Calculated properties

Task: estimate the r2SCAN meta-GGA result for a (02-21) slab of CoAlSi6 (R-3, No. 148) (spin-unpolarized).
Answer: surface formation energy 1.21 J m-2

Q: What does r²SCAN+U give for a (111) slab of Sr4Mn3O10 (Cmce, No. 64)?
A: The surface formation energy is 1.07 J m-2.

Q: What does r2SCAN meta-GGA give for a (10-1) slab of MgSi4(CN2)3N4 (P2, No. 3)?
A: The surface formation energy is 1.30 J m-2.

Task: estimate the r2SCAN meta-GGA result for the (110) surface of L12 ScAl3 (Pm-3m).
Answer: surface formation energy 1.56 J m-2

Task: estimate the r²SCAN+rVV10 result for the (10-11) surface of LiLa3Y3Al3Te2Se12 (P3).
Answer: surface formation energy 0.70 J m-2

Q: What does r2SCAN meta-GGA give for a (201) slab of Cs2WO3(TeO3) (P2_13, No. 198)?
A: The surface formation energy is 0.30 J m-2.

Q: What does r2SCAN meta-GGA give for a (010) slab of CdGaAlSiAs4 (Pc, No. 7)?
A: The surface formation energy is 0.61 J m-2.

Q: What does r²SCAN+rVV10 give for a (01-14) slab of NiPtS2Cl2 (P-3m1, No. 164)?
A: The surface formation energy is 0.65 J m-2.

Q: What does r²SCAN+rVV10 give for a (301) slab of Ge3Te2Se (Pnma, No. 62) (remark: perhaps lowered by a distortion)?
A: The surface formation energy is 0.30 J m-2.

Task: estimate the r²SCAN+D4 result for a (013) slab of TiSe5 (Fmm2, No. 42) (remark: perhaps lowered by a distortion).
Answer: surface formation energy 0.26 J m-2

Q: What does r2SCAN meta-GGA give for the (112) surface of Ta2ZnGa5 (P-4m2)?
A: The surface formation energy is 1.62 J m-2.

Q: What does r2SCAN meta-GGA give for a (102) slab of Cs5SiBiAs2 (Pnma, No. 62) (remark: perhaps lowered by a distortion)?
A: The surface formation energy is 0.18 J m-2.

Task: estimate the r2SCAN meta-GGA result for a (01-12) slab of ZrNb7 (R-3m, No. 166) (differently terminated).
Answer: surface formation energy 2.06 J m-2

Task: estimate the r²SCAN+rVV10 result for a (010) slab of Sb3AsO6 (P-1, No. 2).
Answer: surface formation energy 0.16 J m-2

Q: What does r²SCAN+rVV10 give for a (411) slab of Hg3Te2I2 (I2_13, No. 199) (remark: perhaps lowered by a distortion)?
A: The surface formation energy is 0.32 J m-2.

Q: What does r2SCAN meta-GGA give for a (21-31) slab of NiPdSi (P-62m, No. 189) (spin-unpolarized)?
A: The surface formation energy is 1.84 J m-2.

Q: What does r²SCAN+rVV10 give for the (010) surface of Ag2SiS3 (Imm2)?
A: The surface formation energy is 0.37 J m-2.

Q: What does r²SCAN+rVV10 give for a (001) slab of Li2Mg12ScAlO16 (P4/mmm, No. 123)?
A: The surface formation energy is 1.22 J m-2.

Q: What does DFT (PBEsol) give for a (310) slab of Mg3GaN (Pm-3m, No. 221)?
A: The surface formation energy is 1.11 J m-2.

Task: estimate the r2SCAN meta-GGA result for a (110) slab of ZnAlNOF6 (Pnma, No. 62).
Answer: surface formation energy 0.49 J m-2

Task: estimate the r2SCAN meta-GGA result for the (11-20) surface of Nd3Dy3Pb2C2 (R-3m).
Answer: surface formation energy 1.18 J m-2

Task: estimate the r2SCAN meta-GGA result for the (01-12) surface of GeSi (R-3m).
Answer: surface formation energy 1.29 J m-2

Q: What does r2SCAN meta-GGA give for a (110) slab of Y2NiZn (Fm-3m, No. 225) (spin-unpolarized)?
A: The surface formation energy is 1.12 J m-2.

Task: estimate the r2SCAN meta-GGA result for the (0001) surface of SiC (P3m1) (remark: may be polar).
Answer: surface formation energy 2.71 J m-2
In experiments on SiC (hexagonal, P63mc), the mean surface energy is 3 J/m².

Q: What does r2SCAN meta-GGA give for a (01-18) slab of Lu2In2Te3Se (R3m, No. 160)?
A: The surface formation energy is 0.34 J m-2.

Task: estimate the r2SCAN meta-GGA result for the (11-1) surface of Pd4Pt16As5Se11 (P1).
Answer: surface formation energy 1.00 J m-2

Task: estimate the r2SCAN meta-GGA result for a (001) slab of AgMgBeAlTe4 (I-4, No. 82).
Answer: surface formation energy 0.44 J m-2

Q: What does r2SCAN meta-GGA give for a (001) slab of ScHf4NbTc2O (P4/mmm, No. 123)?
A: The surface formation energy is 1.37 J m-2.

Q: What does DFT (PBEsol) give for a (201) slab of U2Cr2C3 (C2/m, No. 12) (spin-unpolarized)?
A: The surface formation energy is 2.76 J m-2.

Task: estimate the r2SCAN meta-GGA result for a (102) slab of Sc4TiTaMo4C10 (P2/m, No. 10).
Answer: surface formation energy 2.54 J m-2

Task: estimate the r²SCAN+rVV10 result for a (021) slab of Cs2CdGeTe4 (Fddd, No. 70).
Answer: surface formation energy 0.24 J m-2

Task: estimate the r²SCAN+rVV10 result for a (210) slab of Ba8CuZnGa2N8 (Pmmm, No. 47).
Answer: surface formation energy 0.51 J m-2